At the ωB97X-D3(BJ) level, gaseous MgCl(NHtBu) (name: (tert-butylamido)chloromagnesium) shows a Mg-Cl distance of 2.187 Å, a Mg-N distance of 1.883 Å and a Cl-Mg-N angle of 177 degrees.
At the ωB97X-D3(BJ) level, gaseous MgClI⁻ (doublet, anion of: chloroiodomagnesium) shows a Mg-Cl distance of 2.295 Å, a Mg-I distance of 2.683 Å and a Cl-Mg-I angle of 116 degrees.